Simulation summary

Be₄ThN₄ (I4₁/amd), neutral vacant N site (Va_N) / r²SCAN / change of the net moment by a vacancy 0.00 μB
calcite-type InBO3 (R-3c), neutral O vacancy / r²SCAN / change of the net moment by a vacancy 0.00 μB
Ca₂YAgAsBr₅ (P3̄m1), neutral vacant Br site (Va_Br) / r²SCAN+rVV10 / change of the net moment by a vacancy 1 μB
NaLuO₂ (R3̄m), neutral vacant O site (Va_O) / r²SCAN / change of the net moment by a vacancy 0.00 μB
2H-molybdenum(IV) telluride (P6₃/mmc), neutral vacant Mo site (Va_Mo) / r²SCAN+rVV10 / change of the net moment by a vacancy 4 μB
ScTi₂N₃ (Immm), neutral vacant N site (Va_N) / r²SCAN / change of the net moment by a vacancy 0.00 μB
Sb₃Te₂S₂ (C2/m), neutral vacant Sb site (Va_Sb) / r²SCAN+rVV10 / change of the net moment by a vacancy 0.00 μB
lutetium orthoaluminate (Ia3̄), neutral vacant Lu site (Va_Lu) / r²SCAN / change of the net moment by a vacancy 3 μB